DFT results

SbB3Se6 (P-1)
functional: G₀W₀@r2SCAN (with r2SCAN's spin-orbit coupling added)
computed smallest direct gap from G0W0 with spin-orbit coupling: 3.28 eV
computed E$_{g}$,dir − E$_{g}$ (G0W0+SOC): 0.12 eV

CsCd$_{4}$As$_{3}$ (P4/mmm)
functional: G₀W₀@r2SCAN (with r2SCAN's spin-orbit coupling added)
computed smallest direct gap from G0W0 with spin-orbit coupling: 0.84 eV
computed E$_{g}$,dir − E$_{g}$ (G0W0+SOC): 0.00 eV

wulfenite (lead(II) molybdate)
functional: G₀W₀@r2SCAN (with r2SCAN's spin-orbit coupling added)
computed smallest direct gap from G0W0 with spin-orbit coupling: 4.26 eV
computed E$_{g}$,dir − E$_{g}$ (G0W0+SOC): 0.14 eV

LiHgZnInSe2S2 (P1)
functional: G₀W₀@r2SCAN (with r2SCAN's spin-orbit coupling added)
computed smallest direct gap from G0W0 with spin-orbit coupling: 2.29 eV
computed E$_{g}$,dir − E$_{g}$ (G0W0+SOC): 0.00 eV

Hg2ZnS3 (Cmc21)
functional: G₀W₀@r2SCAN (with r2SCAN's spin-orbit coupling added)
computed smallest direct gap from G0W0 with spin-orbit coupling: 1.25 eV
computed E$_{g}$,dir − E$_{g}$ (G0W0+SOC): 0.00 eV

Y$_{3}$O$_{3}$TeI (P4/nmm)
functional: G₀W₀@r2SCAN (with r2SCAN's spin-orbit coupling added)
computed smallest direct gap from G0W0 with spin-orbit coupling: 3.32 eV
computed E$_{g}$,dir − E$_{g}$ (G0W0+SOC): 0.99 eV

Na3LiZr2O6 (C2/m)
functional: G₀W₀@r2SCAN (with r2SCAN's spin-orbit coupling added)
computed smallest direct gap from G0W0 with spin-orbit coupling: 7.04 eV
computed E$_{g}$,dir − E$_{g}$ (G0W0+SOC): 0.04 eV

Ag$_{2}$Hg$_{2}$SiS$_{5}$ (C2)
functional: G₀W₀@r2SCAN (with r2SCAN's spin-orbit coupling added)
computed smallest direct gap from G0W0 with spin-orbit coupling: 1.49 eV
computed E$_{g}$,dir − E$_{g}$ (G0W0+SOC): 0.00 eV

caesium hafnium iodide (Cs$_{2}$HfI$_{6}$) (Fm$\bar{3}$m)
functional: G₀W₀@r2SCAN (with r2SCAN's spin-orbit coupling added)
computed smallest direct gap from G0W0 with spin-orbit coupling: 3.82 eV
computed E$_{g}$,dir − E$_{g}$ (G0W0+SOC): 0.00 eV

LiZn$_{2}$BO$_{4}$ (Pmn2$_{1}$)
functional: G₀W₀@r2SCAN (with r2SCAN's spin-orbit coupling added)
computed smallest direct gap from G0W0 with spin-orbit coupling: 5.89 eV
computed E$_{g}$,dir − E$_{g}$ (G0W0+SOC): 0.15 eV

KBeSb (P4/nmm)
functional: G₀W₀@r2SCAN (with r2SCAN's spin-orbit coupling added)
computed smallest direct gap from G0W0 with spin-orbit coupling: 0.76 eV
computed E$_{g}$,dir − E$_{g}$ (G0W0+SOC): 0.05 eV

Ca$_{7}$Cd$_{4}$As$_{4}$Te$_{5}$ (R$\bar{3}$m)
functional: G₀W₀@r2SCAN (with r2SCAN's spin-orbit coupling added)
computed smallest direct gap from G0W0 with spin-orbit coupling: 1.56 eV
computed E$_{g}$,dir − E$_{g}$ (G0W0+SOC): 0.00 eV